formula & symmetry & case & functional & result \\
\hline
orthorhombic MgAuCsTe$_{2}$ & Cmme & +3% biaxial strain in the (010) plane, other dimensions held & HSE06 & lowest optical phonon at the zone centre (negative if imaginary) 20.98 cm⁻¹ \\
monoclinic PdBaS$_{2}$O$_{6}$ & C2/c & on the lattice of BaPdSe2O6 & r2SCAN & lowest optical phonon at the zone centre (negative if imaginary) 30.18 cm⁻¹; mean electronic relative permittivity 3.258; long-wavelength refractive index (mean over directions) 1.805 \\
tetragonal Al$_{2}$GeS & I$\bar{4}$2d & -1.5% biaxial strain in the (110) plane & LDA & lowest optical phonon at the zone centre (negative if imaginary) 88.27 cm⁻¹ \\
ScZrBi & I4/mmm & - & PBEsol & lowest optical phonon at the zone centre (negative if imaginary) 61.79 cm⁻¹ \\
monoclinic Ba$_{2}$CN$_{2}$BrI & Cm & - & r2SCAN & lowest optical phonon at the zone centre (negative if imaginary) 48.49 cm⁻¹; mean electronic relative permittivity 3.275; long-wavelength refractive index (mean over directions) 1.810 \\
orthorhombic WHf$_{2}$N$_{3}$ & Immm & - & r2SCAN & lowest optical phonon at the zone centre (negative if imaginary) -115.6 cm⁻¹ \\
TlZnInCl6 & P312 & - & PBEsol & lowest optical phonon at the zone centre (negative if imaginary) 37.86 cm⁻¹; mean electronic relative permittivity 3.518; long-wavelength refractive index (mean over directions) 1.875; birefringence (extraordinary less ordinary index) -0.029 \\
In2Te & R-3m & at 6 GPa & r2SCAN & lowest optical phonon at the zone centre (negative if imaginary) 58.01 cm⁻¹ \\
tetragonal AuIrSc$_{4}$ & P4/mmm & on the lattice of Ti4IrAu & HSE06 & lowest optical phonon at the zone centre (negative if imaginary) 85.99 cm⁻¹ \\
Zr5Zn & P-62m & - & HSE06 & lowest optical phonon at the zone centre (negative if imaginary) 65.40 cm⁻¹ \\
tetragonal Zn$_{3}$Be$_{2}$S$_{4}$Se & I$\bar{4}$m2 & - & PBE0 & lowest optical phonon at the zone centre (negative if imaginary) 73.74 cm⁻¹ \\
rhombohedral In$_{7}$P$_{2}$AsSb$_{4}$ & R3m & - & PBEsol & lowest optical phonon at the zone centre (negative if imaginary) 21.36 cm⁻¹; mean lattice thermal conductivity at 300 K 7.574 W/(m K); lattice thermal conductivity across the c axis at 300 K 8.142 W/(m K); mean lattice thermal conductivity at 300 K with a single isotope of each element 7.597 W/(m K) \\
rhombohedral AlGaP$_{2}$ & R$\bar{3}$m & +3% biaxial strain in the (0001) plane & PET-OMAD-S (machine-learned potential) & lowest optical phonon at the zone centre (negative if imaginary) 53.44 cm⁻¹ \\
RuAl2 & Fddd & +0.5% biaxial strain in the (100) plane & r2SCAN & lowest optical phonon at the zone centre (negative if imaginary) 132.3 cm⁻¹ \\
trigonal K$_{6}$O$_{2}$S & P$\bar{3}$1m & - & HSE06 & lowest optical phonon at the zone centre (negative if imaginary) 43.26 cm⁻¹ \\
cubic Ir$_{2}$TaMg & Fm$\bar{3}$m & - & HSE06 & lowest optical phonon at the zone centre (negative if imaginary) 94.98 cm⁻¹ \\
MgAl2Te4 & P4/nbm & - & PBEsol & lowest optical phonon at the zone centre (negative if imaginary) -69.58 cm⁻¹ \\
rhombohedral CuCs$_{5}$Sb$_{2}$ & R$\bar{3}$m & - & PET-OMat-S+D3(BJ) (machine-learned potential) & lowest optical phonon at the zone centre (negative if imaginary) 30.58 cm⁻¹ \\
orthorhombic Mn$_{5}$Si & Cmmm & at 8 GPa & PET-OMat-S (machine-learned potential) & lowest optical phonon at the zone centre (negative if imaginary) 157.9 cm⁻¹ \\
triclinic Zn$_{6}$S$_{2}$TeSe$_{3}$ & P1 & - & r2SCAN & lowest optical phonon at the zone centre (negative if imaginary) 57.04 cm⁻¹; mean electronic relative permittivity 6.372; long-wavelength refractive index (mean over directions) 2.524 \\
orthorhombic ZrHfB$_{2}$ & Amm2 & - & PET-OMAD-S (machine-learned potential) & lowest optical phonon at the zone centre (negative if imaginary) 178.6 cm⁻¹ \\
hexagonal InFrTe$_{2}$ & P6$_{3}$/mmc & - & PET-MAD-S 1.6 (machine-learned potential) & lowest optical phonon at the zone centre (negative if imaginary) 24.03 cm⁻¹ \\
PdNiIn & P4/nmm & on the lattice of PdNiGe & r2SCAN & lowest optical phonon at the zone centre (negative if imaginary) 65.89 cm⁻¹ \\
trigonal B$_{3}$GaSb$_{4}$ & P3m1 & - & PBEsol & lowest optical phonon at the zone centre (negative if imaginary) 43.34 cm⁻¹ \\